Simulation summary

When Be4Se3O (Amm2) is calculated with GFN1-xTB (tight binding) (remark: without LO-TO splitting), the highest zone-center phonon is 693 cm-1.

We ran r2SCANh on ZrZnO3 (R3c) and found that its calculated band gap is 5.28 eV.

We ran DFT-LDA on TiW2MoS2Se6 (Pmm2) and found that its volume is 18.9 Å³/atom.

We ran N12 on AlScYN3 (P3m1) and found that its shear modulus (Hill average) is 120.6 GPa, its Young's modulus (Hill average) is 302.6 GPa, its elastic constant C11 is 370.7 GPa, its elastic constant C12 is 133.7 GPa and its elastic constant C13 is 100.6 GPa.